First-principles data

Within PET-MAD-S 1.6 (machine-learned potential), BiCuLi$_2$S$_4$ (Pc, no. 7) is found to have a volume of 22 Å³ per atom.
CoRbO$_6$Br (P312, no. 149) was studied in MACE-MPA-0 (machine-learned potential), where its volume equals 15 Å³ per atom.